Simulation summary

Task: estimate the SCAN result for SnHgS2 (space group R-3m) (remark: doubtful: it includes the strain energy of another functional's geometry).
Answer: heat of formation -0.23 eV per atom